| Crystal | Case | Functional | Remark | Result |
|---|---|---|---|---|
| amorphous-phase InGaZnO4 | O atom (bonded to 1 In, 1 Ga and 2 Zn; 2.90 Å from the defect) (the higher in coupling of 2 such) at interstitial H (charge -1; as H on metal; nearest metals Zn at 1.7 Å, Zn at 1.7 Å, Zn at 2.6 Å, Zn at 2.8 Å and Zn at 3.3 Å) | HSE06 on r2SCAN geometries | such values missed their lab check; a learned potential made the glass; usually not the lowest form at this charge; includes a lasting rearrangement of the glass | ¹⁷O quadrupole coupling constant (C_Q) 1.34 MHz |
| a-InGaO (In:Ga = 3:1) | O atom (neighbours In at 2.07 Å (which has 4 O), In at 2.15 Å (6 O), In at 2.20 Å (6 O); 2.83 Å from the defect) at an O vacancy (charge 0; the missing O was bonded to 2 In and 1 Ga; nearest metals Ga at 1.6 Å, In at 2.0 Å, In at 2.2 Å, Ga at 3.0 Å and In at 3.5 Å) | HSE06 on r2SCAN geometries | such values missed their lab check; a learned potential made the glass | ¹⁷O quadrupole coupling constant (C_Q) 2.81 MHz; quadrupolar asymmetry parameter η_Q 0.53 |
| amorphous In-Ga-Zn oxide (In:Ga:Zn = 4:2:3) | O atom (bonded to 2 In and 2 Zn; 3.59 Å from the defect) at an O vacancy holding two H (charge +2; as one H on metal and a hydroxyl; the missing O was bonded to 3 In; nearest metals In at 2.1 Å, In at 2.5 Å, Zn at 2.8 Å, In at 2.9 Å and Zn at 3.4 Å) | HSE06 on r2SCAN geometries | such values missed their lab check; a learned potential made the glass | ¹⁷O quadrupole coupling constant (C_Q) 2.22 MHz |
| amorphous In-Ga-Zn oxide (In:Ga:Zn = 5:1:3) | O atom (bonded to 2 In, 1 Ga and 1 Zn; 2.76 Å from the defect) at an O vacancy holding two H (charge 0; as two H on metals; the missing O was bonded to 3 In and 1 Ga; nearest metals Ga at 1.9 Å, In at 2.3 Å, In at 2.3 Å, In at 2.4 Å and In at 3.5 Å) | LAK on r2SCAN geometries | such values missed their lab check; a learned potential made the glass | ¹⁷O quadrupole coupling constant (C_Q) 1.83 MHz |